According to RPBE//rev-vdW-DF2, the reaction SiCl2* → SiCl* + Cl* on Si-terminated ZrSi2(021) (axes c < a < b) (remark: not checked against measurements) has a ΔE of reaction with adsorbates at infinite separation of -0.78 eV.
According to rev-vdW-DF2, an ordered monolayer of the carboxylic acid C13H23F3O2 (R-COOH → RCOO* + ½ H2, R = 12,12,12-trifluorododecyl) on pristine (111) facet of Cu (3.04 molecules per nm², 1 per cell) (remark: not checked against measurements) has a reaction energy per molecule relative to the uncoated surface and gas-phase molecules (negative = favorable) of -1.52 eV, a reaction energy per unit area relative to the uncoated surface and gas-phase molecules (negative = favorable) of -4.6 eV/nm² and a bare-surface work function Φ0 of 5.06 eV.
According to ωB97M-V without VV10//ωB97X-D3(BJ), gaseous PH2(NEt2) (name: (diethylamino)phosphine) has a μ of 1.42 D.
At the transition-state theory with Eckart tunneling on PBE0-D3(BJ)//ωB97X-D3(BJ) level, the gas-phase abstraction Al(CH3CH(CH3)O)(CH3)2 + OH → Al(CH3CH(CH2)O)(CH3)2 + H2O (remark: in ωB97M-V at 300 °C it's limited by collisions, so only an upper bound; overstated, as the saddle lies below the reactants; the pair may be trapped as a complex) shows a log₁₀[k∞(100 °C)/(cm³ molec⁻¹ s⁻¹)] of -9.2, a log₁₀[k∞(200 °C)/(cm³ molec⁻¹ s⁻¹)] of -9.2, a log₁₀[k∞(300 °C)/(cm³ molec⁻¹ s⁻¹)] of -9.1 and a log₁₀[k∞(400 °C)/(cm³ molec⁻¹ s⁻¹)] of -9.1.